Computed values

Formula  Space group  System  Theory  Remark  sum of H atomic spin populations [electrons]  sum of Hf atomic spin populations [electrons]  sum of O atomic spin populations [electrons]  sum of Ta atomic spin populations [electrons]  sum of Zr atomic spin populations [electrons]
ZrHfO4  Pc  H interstitial neighboring Ta incorporated on the Hf sublattice, polar orthorhombic phase, alternating Hf/Zr (001) layers, charge state +1, S = 1/2, approximately C1 symmetry  HSE06  this charge is never the stable one  0.02  0.02  0.22  0.68  0.07